DFT results

At the DFT-r2SCAN level, a Ga atom (neighbours O at 1.82, 1.84, 1.97 and 2.02 Å; H at 1.95 Å; nearest metal Zn at 2.89 Å; 1.95 Å from the defect) at interstitial H (charge 0; as H on metal; nearest metals Zn at 1.7 Å, Ga at 2.0 Å, Zn at 3.3 Å, Zn at 3.7 Å and In at 3.7 Å) in amorphous InGaZnO4 of low density (4.75 g/cm³) (remark: a learned potential made the glass; the structure isn't a minimum in HSE06; this method's Ga and In couplings were 30 to 70% too small in two measured radicals; the isotropic part lacks core polarization; this form is never the stable one in HSE06) shows a ⁶⁹Ga isotropic hyperfine coupling constant of -117 MHz, a smallest-magnitude ⁶⁹Ga A-tensor principal value of -107 MHz, a principal ⁶⁹Ga HFCC (middle in magnitude) of -118 MHz and a principal ⁶⁹Ga HFCC (largest in magnitude) of -125 MHz. According to PBE0-D3(BJ), the gas-phase reaction HfCp2(OMe)2 → HfCp2(OMe) + OMe has a Hf-O bond length to the leaving ligand in the reactant of 1.953 Å, a total Mayer-Wiberg bond order to the leaving ligand of 0.93, a reciprocal of the compliance constant of the bond that breaks of 239 N/m, an atoms-in-molecules (AIM) charge on the leaving ligand in the reactant of -0.67 e and an electronic bond dissociation energy without fragment relaxation of 460 kJ/mol. According to DFT-r2SCAN, interfacial Mn in the Rh(111)/Ta-TaN(0001) coincidence interface (Ta-terminated TaN, WC structure type) (areal solute density 1/1.00 nm⁻², commensurate 16:13 surface cells, θ = 13.9°, ε(TaN) = 1.5%, 1.5%) (remark: not checked against measurements; an idealized interface, with no sites tried inside the TaN; the host has moments that may be an artifact; the conductor would break within itself first) has a surface segregation energy, substitutional solute in bulk Rh to the TaN fracture surface, negative if bound of 0.61 eV. At the DFT-r2SCAN level, an In atom (bonded to 5 O at 2.04 to 2.43 Å) in amorphous 2:2:1 indium-gallium-zinc oxide (melt-quench model no. 5, without defects) (remark: such values missed their lab check, which had only other elements; a learned potential made the glass; the sign means little, as η is near 1) shows a quadrupole coupling constant C_Q of ¹¹⁵In of 231 MHz and a quadrupole asymmetry parameter η of 0.97. At the DD-RSH-CAM level, an interstitial As atom (As_i) in 3R-MoS2 shows a dNN(As–S) at q = +3 of 2.38 Å, a dNN(As–S) at q = +2 of 2.30 Å, a dNN(As–S) at q = +1 of 2.26 Å and a dNN(As–S) at q = -1 of 1.99 Å. At the HSE06-D3(BJ) level, the band of the N-H stretch of NH2 bonded to Hf and Si (the higher in wavenumber of 2 such; one mode per cell) at the reacting site after the step N-H* + HfCl4 → N-HfCl3* + HCl on α-cristobalite SiO2(101) with 4.9 NH2 per nm² (1.6 nm² cell) (remark: one of several forms of this termination; the product may have lower forms) shows a mean length of the bonds involved in the stretch of 1.014 Å. At the PBE0-D3(BJ)//ωB97X-D3(BJ) level, gas-phase ion-pair production with cation rearrangement (e⁻ + C5F12 → CF3CFCF2CF2CF3⁺ + F⁻ + e⁻) (parent molecule: perfluoropentane) (remark: not checked against measurements) shows a thermochemical threshold at 0 K of 10.78 eV. According to a mean-field microkinetic model on RPBE//rev-vdW-DF2 (worse than guessing on published processes), thermal TiSi2 ALD on Si-terminated C49-TiSi2(021) (a < c < b) using TiBr4/SiH3Cl cycles (doses: 10 Pa for 2 s then 100 Pa for 10 s, with 5 s purges) (remark: this model missed its lab check; some by-products' volatility is assumed; saturation is unsure, as dense layers rebuild the surface; no growth of TiSi2; that may be false, as this functional puts deposition too far uphill) has a net number of Si atoms deposited per unit area per cycle at 100 °C of 0.00 atoms/nm², a net number of Ti atoms deposited per unit area per cycle at 100 °C of 0.00 atoms/nm², a net number of Si atoms deposited per unit area per cycle at 200 °C of 0.00 atoms/nm², a net number of Ti atoms deposited per unit area per cycle at 200 °C of 0.00 atoms/nm², a net number of Si atoms deposited per unit area per cycle at 300 °C of 0.00 atoms/nm² and a net number of Ti atoms deposited per unit area per cycle at 300 °C of 0.00 atoms/nm². According to rev-vdW-DF2, the reaction Mo(CH2CHCH2)Cp(CO)2* → Mo(CH2CHCH2)(CO)2* + (Cp)* on Mo(110) precovered with 2.9 CH2CHCH2 per nm² (1.75 nm² cell) (remark: this method missed its lab check on clean surfaces' barriers; the layer rearranges into a higher form than its reference, and a lower one may exist; the search may have missed a lower arrangement of the layer; a lower path may have been missed; only an estimate, as no saddle converged; DFT didn't follow the whole path) has an Ea,app (from the gas-phase reactant) of 0.52 eV. At the r2SCAN + Landauer transport level, the asymmetric Σ75 grain boundary (3 -4 0)/(2 -11 10) (52.2°) of Ir (fcc) with C at the interface (lowest-energy solute arrangement identified, 5.41 per nm²) (remark: this method missed its lab check on pure metals' clean boundaries; the solute changed the boundary's structure) shows an excess specific resistance relative to the clean boundary of 0.122 fΩ m², a RA product of 0.708 fΩ m², an average reflection probability R for electrons incident from the (3 -4 0) grain of 59.2 %, an average reflection probability R for electrons incident from the (2 -11 10) grain of 58.6 % and a Landauer–Büttiker conductance per unit area of 0.8317 ×10¹⁵ S/m². According to RPBE-D3//r2SCAN+rVV10, TiCl4 adsorbed on hydroxylated rutile SnO2(110), with 4.7 terminal OH and 4.7 bridging OH per nm² (coverage 0.78 per nm², intact) (remark: not checked against measurements; depends on the slab's thickness) has an adsorption energy E_ads (negative = exothermic) of -0.53 eV. According to LC-ωPBE-D3(BJ)/SMD//B3LYP-D4, the aqueous oxidation of the Ge-Ge bond of GeH3-GeH3 (a cluster model of germanium) by HO2⁻ (3 further explicit waters, etchant at 1 mol/L, one-step oxidation) (remark: this method missed its lab check) has a G_rel of the reactant complex (RC) at 25 °C, with the infinitely separated reactants set to zero of 15.9 kJ/mol, a Gibbs energy of the transition state relative to the separated reactants (2 Ge-O bonds form, Ge-Ge breaks, O-O breaks and H transfer, 25 °C) of 150.5 kJ/mol and a Gibbs free energy change from the separated reactants to the product complex at 25 °C of -324.4 kJ/mol. According to r2SCAN+rVV10, pseudomorphic Co on V(110) (remark: this method missed its lab check on wetting; the slab's magnetism may be an artefact) has an energy cost per atom of placing the first monolayer in the second layer, with the substrate's top layer above it of 0.32 eV. At the HSE06 ΔSCF on r2SCAN+rVV10 geometries level, a Ru atom (in C8H8O2Ru; bonded to 6 C, and to O of the surface) of the adsorbed product of the step Ru(chd)(CO)3 → Ru(chd)(CO)2* + CO (chd = 1,3-cyclohexadiene) on hydroxylated α-Al2O3(0001), with 15.3 bridging OH per nm² (coverage 0.73 per nm²) (remark: its lab check passed, but had no case like this; its calibration, in a metal, may not carry over; the product may have lower forms; less sure for a transition metal in a compound) shows a Ru 3d5/2 core-electron binding energy (CEBE) from the adsorbate-free substrate's vacuum level on a scale anchored to one measured line of 285.40 eV. According to LDA on rescaled PBEsol geometries, a Cu(112) slab [Fm-3m, cubic] (non-reconstructed, misoriented from the (111) plane) (remark: not checked against measurements) has a surface formation energy of 2.02 J m⁻². Experimentally, Cu (Fm-3m) has a mean surface energy of 1.65 J/m² (solid-vapor). According to DFT-r2SCAN, an H atom (neighbours Zn at 1.77 Å (which has 5 O); nearest O at 2.33 and 2.33 Å; H at 2.25 Å) with the most spin in its sphere at an O vacancy holding two H (charge +1; as two H on metals; the missing O was bonded to 3 Ga and 1 Zn; nearest metals Ga at 1.8 Å, Ga at 2.0 Å, Ga at 2.4 Å, Zn at 2.5 Å and Ga at 3.5 Å) in amorphous In-Ga-Zn oxide (In:Ga:Zn = 1:4:1) (remark: a learned potential made the glass; the structure isn't a minimum in HSE06; this form is never the stable one in HSE06) has a local s spin magnetization inside the PAW sphere of 0.277 electrons. According to transition-state theory on optB88-vdW//r2SCAN+rVV10 (no better than guessing on published processes), the initial uptake of tricarbonyl(trimethylenemethane)ruthenium after the inhibitor 1,3-dimethylimidazol-2-ylidene (100 Pa; a layer with a one-molecule gap in each cell wherever it stays, which leaves SiO2 with none) on bare Ru(0001) versus amorphous SiO2 with 4.1 OH per nm² (precursor at 10 Pa) (remark: r2SCAN+rVV10 missed its lab check on sticking probabilities; first steps on ideal surfaces, not a film's selectivity; one patch of a glass that a learned potential made; the reference surface relaxed to a lower form; the slab has a lower form; this approach missed its lab check on selectivity; uptake on Ru(0001) is rough; uptake on SiO2 may be too high) has a log10 of the relative uptake rate on Ru(0001) versus SiO2 at 150 °C of -3.0. At the DFT-PBEsol level, LiTi3S6 (lithium titanium sulfide) [P-3m1, trigonal] (r2SCAN-relaxed structure) (remark: without dispersion, so weakly bound layers or chains may lie too far apart) shows a resistivity–mean free path product for transport along a, constant-λ approximation of 20.4 ×10⁻¹⁶ Ω m², a resistivity–mean free path product for transport along c, constant-λ approximation of 644 ×10⁻¹⁶ Ω m² and a ratio λ/⟨σ⟩ of mean free path to direction-averaged conductivity (constant λ) of 30.2 ×10⁻¹⁶ Ω m². According to r2SCAN+rVV10, a freestanding (010)-oriented Hf0.5Zr0.5O2 thin film 6 cation layers thick, cut from the ferroelectric orthorhombic Pca2_1 phase (bare slab strained biaxially to -1.5%, with c as the polar axis and Hf planes alternating with Zr planes) (remark: not checked against measurements) has an in-plane normal stress of the equally strained bulk along the 4.99 Å lattice vector (positive in tension) of -6.36 GPa, an in-plane σ_bulk perpendicular to the 4.99 Å cell edge at the same strain (σ > 0 in tension) of -6.54 GPa, an in-plane shear stress along the 4.99 Å cell axis (absolute value, bulk reference at the same strain) of 0.02 GPa, a diagonal component of the surface stress tensor along the 4.99 Å cell edge (tension positive) of -1.44 N/m, a diagonal component of the surface stress tensor perpendicular to the 4.99 Å lattice vector (tension taken as positive) of 1.72 N/m and an absolute off-diagonal component of the surface stress tensor, with one axis along the 4.99 Å cell edge of 0.10 N/m. At the a collision-limit estimate on ωB97M-V//PBE0-D3(BJ) level, the gas-phase reaction SiF4 → SiF3 + F (remark: not checked against measurements) shows a log10 of an upper bound on the high-pressure rate constant in s⁻¹ at 200 °C of -56.9, a log10 of an upper bound on the high-pressure rate constant in s⁻¹ at 300 °C of -43.8 and a log10 of an upper bound on the high-pressure rate constant in s⁻¹ at 400 °C of -34.6. According to optB88-vdW//rev-vdW-DF2, SiClI(a) → SiI(a) + Cl(a) on NiSi(111)-Ni/Si (remark: not checked against measurements; the surface itself rearranges; a bond is so stretched that an adsorbate may be little more than its pieces) has a reaction energy with each species adsorbed separately of -0.79 eV. According to ωB97M-V/C-PCM//B3LYP-D4, HF2⁻-mediated Si–N bond breaking in the Si(NH2)(OH)2-N(SiH3)2 cluster model of silicon nitride in water (3 added explicit waters, c(etchant) = 1 mol/L, along the associative path) (remark: this method missed its lab check; in ωB97M-V/SMD it lies below a neighboring minimum, so is no barrier from that side) has a G(TS3, H transfer) − G(isolated reactants) at 25 °C of 36.4 kJ/mol. At the r2SCAN ΔSCF on r2SCAN+rVV10 geometries level, a Cl atom (in Cl3Zr; bonded to Zr, and to Si of the surface; one of 2 alike) of reacted ZrCl4 (split into Cl3Zr (on Co and Si) and Cl (on Co and Si)) on bare CoSi2(111) slab whose topmost trilayer is Si–Co–Si (adsorbed at a surface density of 0.91 × 10¹⁴ per cm²) (remark: its lab check passed, but had no case like this; other products may be lower) shows a Cl 2p3/2 core-level binding energy relative to EF (calibrated against one experimental peak) of 198.74 eV. At the r2SCAN+rVV10 level, a freestanding (101)-oriented tetragonal HfO2 (P42/nmc) thin film with a thickness of 2 cation layers (indexed with a = 3.6 Å, b = 3.6 Å, c = 5.2 Å, coverage of 4 H2O per 45 Å² on each surface) (remark: not checked against measurements) shows a bulk energy difference ΔE, parent phase minus monoclinic (P21/c) phase of 127.8 meV per cation.